Task: estimate the HSE06 result for the complex formed by an interstitial Be atom and a substitutional B impurity at the Ga site (Be(i)–B(Ga)) in wurtzite GaN (remark: shallow levels aren't counted).
Answer: highest stable charge 2 e and lowest stable charge 0 e

Q: What does HSE06 give for the complex formed by a substitutional Mg atom and a substitutional Ge atom (Mg(C)–Ge(C)) in diamond (C) (remark: shallow levels aren't counted)?
A: The highest stable charge is 1 e and the lowest stable charge is -2 e.

Q: What does HSE06 give for a substitutional Si impurity at the B site (Si(B)) in zinc-blende BN (remark: shallow levels aren't counted)?
A: The highest stable charge is 1 e and the lowest stable charge is -1 e.

Q: What does HSE06 give for the complex formed by a substitutional Y impurity at the Al site and a substitutional Be impurity at the Al site (Y(Al)–Be(Al)) in wurtzite AlN (remark: the host may rearrange around Be_Al–Y_Al(+1); shallow levels aren't counted)?
A: The highest stable charge is 1 e.

Q: What does HSE06 give for the complex formed by a substitutional Mg impurity at the Al site and a substitutional F impurity at the O site (Mg(Al)–F(O)) in theta-Al2O3 (remark: shallow levels aren't counted)?
A: The highest stable charge is 1 e and the lowest stable charge is -2 e.

Task: estimate the HSE06 result for the complex formed by a substitutional N impurity at the O site and a substitutional Al impurity at the Mg site (N(O)–Al(Mg)) in cubic MgO (Fm-3m) (remark: Al_Mg–N_O(+4) may not be converged; shallow levels aren't counted).
Answer: highest stable charge 4 e

Q: What does HSE06 give for the complex formed by an O interstitial and a substitutional Ge impurity at the Y site (O(i)–Ge(Y)) in bixbyite Y2O3 (remark: the host may rearrange around Ge_Y–O_i(+3); shallow levels aren't counted)?
A: The highest stable charge is 3 e.

Q: What does HSE06 give for a substitutional Al impurity at the Si site (Al(Si)) in 4H-SiC (remark: shallow levels aren't counted)?
A: The highest stable charge is 0 e and the lowest stable charge is -1 e.

Task: estimate the HSE06 result for Hf on Si's site in beta-Si3N4 (P63/m) (remark: shallow levels aren't counted).
Answer: highest stable charge 0 e

Q: What does HSE06 give for the complex formed by a substitutional Sc impurity at the Hf site and a substitutional F impurity at the O site (Sc(Hf)–F(O)) in polar orthorhombic HfO2 (Pca21) (remark: shallow levels aren't counted)?
A: The highest stable charge is 1 e and the lowest stable charge is -2 e.

Q: What does HSE06 give for Nb on Zr's site next to Sc on Zr's site in monoclinic ZrO2 (P21/c) (remark: shallow levels aren't counted)?
A: The highest stable charge is 1 e and the lowest stable charge is -2 e.

Task: estimate the HSE06 result for the complex formed by O on the N site and a substitutional B impurity at the Si site (O(N)–B(Si)) in orthorhombic Si2N2O (Cmc21) (remark: shallow levels aren't counted).
Answer: highest stable charge 1 e and lowest stable charge -2 e

Task: estimate the HSE06 result for the complex formed by an interstitial F atom and a substitutional F impurity at the O site (F(i)–F(O)) in quartz (SiO2) (P3221) (remark: shallow levels aren't counted).
Answer: highest stable charge 0 e and lowest stable charge -2 e

Task: estimate the HSE06 result for the complex formed by a substitutional Ti impurity at the Hf site and a substitutional La impurity at the Zr site (Ti(Hf)–La(Zr)) in monoclinic HfZrO4 (Pc) (an ordered alloy) (remark: the host may rearrange around La_Zr–Ti_Hf(+1); shallow levels aren't counted).
Answer: highest stable charge 1 e

Q: What does HSE06 give for the complex formed by a substitutional Na impurity at the Zn site and a substitutional Mg impurity at the Zn site (Na(Zn)–Mg(Zn)) in wurtzite ZnO (P63mc) (remark: a level of Mg_Zn–Na_Zn(0) may be missing; shallow levels aren't counted)?
A: The highest stable charge is 0 e.

Task: estimate the HSE06 result for B on Si's site next to a vacancy of Si in zinc-blende SiGe (F-43m) (an ordered alloy) (remark: B_Si–v_Si(+1) can rearrange into a lower defect; B_Si–v_Si can rearrange into a lower defect; shallow levels aren't counted).
Answer: highest stable charge 1 e